Computed values

DFT (PBEsol) run on Cs2TeCl4Br2 (space group I4/mmm, #139), neutral V_Br, pure-element reservoirs, 36-atom supercell finished: formation energy = 1.72 eV
r2SCAN meta-GGA run on Ti2TaC2N (space group P-3m1), neutral C vacancy, 24-atom cell, from the pure elements finished: formation energy = 1.22 eV
DFT (PBEsol) run on K4Ta3BiO12 (space group Im-3m, #229), neutral V_O (next to 1 Bi and 1 Ta), pure-element reservoirs, 40-atom supercell finished: formation energy = 1.66 eV
r2SCAN meta-GGA run on Hf5Ti2C7 (space group P-1, #2), neutral C_i, pure-element reservoirs, 42-atom supercell finished: formation energy = 2.67 eV
optB86b-vdW run on TaMoSe3Te (space group Pmm2, #25), neutral V_Mo (next to 4 Se and 2 Te), pure-element reservoirs, 24-atom supercell (remark: doubtful: it includes the strain energy of another functional's geometry) finished: formation energy = 2.64 eV
vdW-DF2 run on SrLa2Bi9 (space group P4/mmm, #123), neutral La_i, pure-element reservoirs, 24-atom supercell (remark: doubtful: it includes the strain energy of another functional's geometry) finished: formation energy = 3.09 eV
optB88-vdW run on CaMg2AsSb (space group P3m1, #156), neutral Mg_Ca, pure-element reservoirs, 45-atom supercell (remark: doubtful: it includes the strain energy of another functional's geometry) finished: formation energy = 1.95 eV
DFT (PBEsol) run on Na4MgSi2Se6 (space group C2, #5), neutral V_Na (site 3 of 4), pure-element reservoirs, 26-atom supercell finished: formation energy = 2.83 eV